Computed values

the reaction HCHO* → HCO* + H* on Ru(0001)
functional: rev-vdW-DF2
C-H distance in the transition state (breaking bond): 1.52 Å
magnitude of the transition state's imaginary frequency (rigid slab): 674 cm-1
net Bader charge on the adsorbate in the transition state: -0.57 e
zero-point correction to the forward barrier: -0.15 eV

CH₃OH(ads) → CH₂OH(ads) + H(ads) on Rh(111) at a CO precoverage of 6.0 nm⁻², supercell area of 1.01 nm²
functional: rev-vdW-DF2
C-H distance in the transition state (breaking bond): 1.52 Å
magnitude of the transition state's imaginary frequency (rigid slab): 919 cm-1
net Bader charge on the adsorbate in the transition state: 0.14 e
zero-point correction to the forward barrier: -0.17 eV

dissociation of adsorbed HCOOH into adsorbed COOH and H on O-precovered Mo(110) (10.7 O atoms per nm²), supercell area of 1.12 nm²
functional: rev-vdW-DF2
remark: the layer has a lower arrangement that the search missed; the barrier may be far too high, as the path may not begin at the reactant's lowest pose; counts from the reactant's rearranged layer; the top may be too high, as its layer is in a higher form than the reactant's
C-H distance in the transition state (breaking bond): 1.41 Å
magnitude of the transition state's imaginary frequency (rigid slab): 358 cm-1
net Bader charge on the adsorbate in the transition state: -0.69 e
zero-point correction to the forward barrier: -0.13 eV

the reaction Ir(Cp)* → Ir(cyclo[CCHCHCHCH])* + H* on Ir(211)
functional: rev-vdW-DF2
C-H distance in the transition state (breaking bond): 1.54 Å
magnitude of the transition state's imaginary frequency (rigid slab): 876 cm-1
net Bader charge on the adsorbate in the transition state: -0.09 e
zero-point correction to the forward barrier: -0.16 eV